First-principles data

Task: estimate the r²SCAN+rVV10 result for rutile TiO2 ((101) film strained 50% of the way to the lattice of RhO2, space group P21/c) (remark: not checked against measurements).
Answer: total-energy difference (strained minus stress-free cell) 3.7 meV per formula unit, ⟨σ∥⟩ (tension positive) -2.6 GPa, in-plane strain εa imposed through the basal lattice constant (tensile > 0) -1.22 % and in-plane film strain due to the mismatch in c (positive if tensile) 2.28 %

Q: What does DFT (PBEsol) give for rutile TiO2 ((100) film at -2% biaxial strain, space group Pnnm) (remark: not checked against measurements)?
A: The total-energy difference (strained minus stress-free cell) is 24.2 meV per formula unit and the ⟨σ∥⟩ (tension positive) is -6.3 GPa.

Task: estimate the DFT (PBEsol) result for perovskite SrTiO3 with 1 Hf for Ti in 4 formula units ((001) film clamped to the lattice of SrMoO3, space group P1) (remark: not checked against measurements; for one orientation of the dopants).
Answer: total-energy difference (strained minus stress-free cell) 3.7 meV per formula unit, ⟨σ∥⟩ (tension positive) 1.4 GPa and ε_biaxial (positive in tension) 0.24 %

Task: estimate the DFT (LDA) result for BaZrO3 in its perovskite form ((111)-oriented film under -2% biaxial strain, space group P-1) (remark: not checked against measurements).
Answer: total-energy difference (strained minus stress-free cell) 53.5 meV per formula unit and ⟨σ∥⟩ (tension positive) -6.2 GPa

Task: estimate the DFT (LDA) result for SrZrO3 in its perovskite form ((001)-oriented film under -3% biaxial strain, space group P21/m) (remark: not checked against measurements).
Answer: total-energy difference (strained minus stress-free cell) 120.2 meV per formula unit and ⟨σ∥⟩ (tension positive) -9.8 GPa

Q: What does DFT (PBEsol) give for SrTiO3 in its perovskite form (Cc phase under +2% (111) epitaxial strain) (remark: not checked against measurements; functionals give different space groups)?
A: The total-energy difference (strained minus stress-free cell) is 44.4 meV per formula unit and the ⟨σ∥⟩ (tension positive) is 5.9 GPa.

Q: What does r²SCAN+rVV10 give for rutile TiO2 with 1 Al for Ti and 1 Ta for Ti in 8 formula units (lowest arrangement found, (110) film at 0% biaxial strain, space group Cm) (remark: not checked against measurements; for one orientation of the dopants)?
A: The total-energy difference (strained minus stress-free cell) is 0.0 meV per formula unit and the ⟨σ∥⟩ (tension positive) is 0.0 GPa.

Q: What does DFT (LDA) give for perovskite-type SrTiO3 in which lanthanum replaces 1 of the strontium atoms and aluminum replaces 1 of the titanium atoms in 4 formula units (most energetically favorable configuration examined, (111) film epitaxially constrained to the SrRuO3 lattice, symmetry P1) (remark: not checked against measurements; for one orientation of the dopants)?
A: The total-energy difference (strained minus stress-free cell) is 13.5 meV per formula unit, the ⟨σ∥⟩ (tension positive) is 3.5 GPa and the ε_biaxial (positive in tension) is 1.01 %.

Q: What does r²SCAN+rVV10 give for BaTiO3 in its perovskite form ((001) film at +2% biaxial strain, space group Amm2) (remark: not checked against measurements)?
A: The total-energy difference (strained minus stress-free cell) is 17.1 meV per formula unit and the ⟨σ∥⟩ (tension positive) is 2.3 GPa.

Task: estimate the r²SCAN+rVV10 result for perovskite-type SrTiO3 in which lanthanum replaces 1 of the strontium atoms and aluminum replaces 1 of the titanium atoms in 4 formula units (film orientation: (001), biaxial strain: +3%, space group: P1, configuration: lowest in energy found) (remark: not checked against measurements; for one orientation of the dopants).
Answer: total-energy difference (strained minus stress-free cell) 108.9 meV per formula unit and ⟨σ∥⟩ (tension positive) 8.3 GPa

Q: What does DFT (PBEsol) give for rutile TiO2 with 2 Ti replaced by Al and 1 oxygen vacancy in a supercell of 16 formula units (lowest arrangement found, (101) film strained 50% of the way to the lattice of MoO2, space group P1) (remark: not checked against measurements; the rutile cell can't hold a distortion that may lower it; for one orientation of the dopants)?
A: The total-energy difference (strained minus stress-free cell) is 24.5 meV per formula unit, the ⟨σ∥⟩ (tension positive) is 5.7 GPa, the in-plane strain εa imposed through the basal lattice constant (tensile > 0) is 2.90 % and the in-plane film strain due to the mismatch in c (positive if tensile) is -2.72 %.

Task: estimate the DFT (LDA) result for (Al, F) co-doped rutile TiO2 with 1 Al replacing Ti and 1 F replacing O in 8 formula units (film orientation: (110), biaxial strain: -2%, space group: Cm, configuration: lowest in energy found) (remark: not checked against measurements).
Answer: total-energy difference (strained minus stress-free cell) 46.5 meV per formula unit and ⟨σ∥⟩ (tension positive) -12.8 GPa

Q: What does DFT (PBEsol) give for rutile TiO2 with 1 Mg for Ti and 1 O vacancy in 8 formula units (lowest arrangement found, (110) film at 0% biaxial strain, space group Cm) (remark: not checked against measurements; for one orientation of the dopants)?
A: The total-energy difference (strained minus stress-free cell) is 0.0 meV per formula unit and the ⟨σ∥⟩ (tension positive) is 0.0 GPa.

Q: What does r²SCAN+rVV10 give for BaSnO3 in its perovskite form ((001)-oriented film under -2% biaxial strain, space group I4/mcm) (remark: not checked against measurements)?
A: The total-energy difference (strained minus stress-free cell) is 62.9 meV per formula unit and the ⟨σ∥⟩ (tension positive) is -7.3 GPa.

Q: What does DFT (LDA) give for an anatase cell of 8 TiO2 units in which aluminum replaces 2 of the titanium atoms and 1 oxygen atom is missing (lowest arrangement found, (001) film at +2% biaxial strain, space group P-1) (remark: not checked against measurements)?
A: The total-energy difference (strained minus stress-free cell) is 13.0 meV per formula unit and the ⟨σ∥⟩ (tension positive) is 2.8 GPa.

Q: What does DFT (PBEsol) give for rutile-type TiO2 with 1 Hf substituted for Ti per 8 formula units ((101)-oriented film, in-plane lattice constants fixed to those of RuO2, space group P-1) (remark: not checked against measurements; for one orientation of the dopants)?
A: The total-energy difference (strained minus stress-free cell) is 40.4 meV per formula unit, the ⟨σ∥⟩ (tension positive) is -8.5 GPa, the in-plane strain εa imposed through the basal lattice constant (tensile > 0) is -3.56 % and the in-plane film strain due to the mismatch in c (positive if tensile) is 3.94 %.